Computed values

formula	space group	system	experiment	theory	remark	result
ordered W₀.₂₅Mo₀.₇₅N	Cmm2, #35	-	-	DFT (PBEsol)	-	formation energy -0.46 eV per atom
Ag1 O1 Te1	P1, #1	-3% isotropic strain within the (001) plane	-	r2SCAN meta-GGA	-	ε(0) 16.5
Cd1 O4 Rb2 Zr1	I4̄, #82	-	-	r2SCAN meta-GGA	-	length of lattice vector a 6.195 Å; unit-cell parameter c 8.325 Å; mass density 4.558 g/cm³; ⟨dNN⟩ 2.226 Å; average bond length from Rb to its 4 closest atoms 2.883 Å
Ag1 Cu1 Ge1 Hg1 Se4	I4̄, #82	+1% isotropic strain within the (100) plane	-	N12	-	theoretical VBM–CBM gap 0.00 eV
Co1 Ir1 Mn1 Pb1	F4̄3m, #216	at p = 12 GPa	-	LAK	-	magnetization M 1.32 μ_B/atom
Cd1 Cl1 I1 O2 Pb1 Sr1	Cm, #8	-	-	DFT (PBEsol)	-	hole effective mass mh* harmonically averaged over directions 0.998 m₀; Voigt–Reuss–Hill shear modulus 14.09 GPa; Young's modulus (Voigt–Reuss–Hill average) 36.43 GPa; ν_VRH 0.292; polycrystalline longitudinal sound velocity 2.820 km s⁻¹
Br6 Cs2 Hg1 Sn1	R3̄, #148	-	-	vdW-DF-cx	doubtful: the gap is so narrow that the bands may be crossed or inverted	theoretical minimum direct band gap 0.992 eV
MoTaW4	Cmmm	-	-	TPSS	-	average DOS within approximately ±0.2 eV of the Fermi level 0.392 states/eV per atom
Ag2 Sr1 Zn2	I4/mmm, #139	-	-	HSE06 hybrid DFT	doubtful: it includes the strain energy of another functional's geometry	formation energy -0.18 eV per atom
pyrochlore Lu2V2O7	Fd-3m	at 3 GPa	Lu2V2O7 (pyrochlore, Fd-3m) at ambient pressure: saturation moment per atom = 0.169 μB (4.2 K)	revTPSS	-	magnetization M 0.18 μ_B/atom
chalcopyrite MgSiAs₂	-	-	-	r2SCAN meta-GGA	-	volume 23.4 Å3/atom
Co1 Cu1 Rh1 Ta1	F4̄3m, #216	-	-	PBEsol+SOC	-	average DOS within approximately ±0.2 eV of the Fermi level 0.302 states/eV per atom; mean Fermi speed 3.779 10⁵ m/s
Si1 Zn3 Zr2	Pmm2, #25	in the unit cell of Zr₂Zn₃Ga	-	r2SCAN meta-GGA	-	lowest zone-center optical phonon frequency (negative if imaginary) 94.36 cm-1
P1 Sc2 Se1	R3m, #160	-	-	HSE06 hybrid DFT	-	theoretical VBM–CBM gap 0.00 eV
Mg1 Pb1 S3 Sn1	P3m1, #156	-	-	MACE-MPA-0 (machine-learned potential)	-	Voigt–Reuss–Hill shear modulus 24.90 GPa; Young's modulus (Voigt–Reuss–Hill average) 65.05 GPa; C11 80.02 GPa; C12 37.35 GPa; C13 44.27 GPa; C33 94.90 GPa
C1 Ru1 Ti1 V1	P3̄m1, #164	-	-	DFT (PBEsol)	-	formation energy -0.51 eV per atom